First-principles data

Rh2ZnGa intermetallic [P4/mmm, #123], (110) surface plane; r²SCAN; work function: 4.74 eV
TiFePt2 [I4/mmm], (111) surface; r²SCAN; work function: 4.46 eV
vanadium nickel boride (VNiB) [Cmcm, #63], (150) surface plane, NM calculation; r²SCAN; work function: 4.78 eV
UCoGa5 intermetallic [P4/mmm, #123], (001) surface plane; r²SCAN; work function: 4.35 eV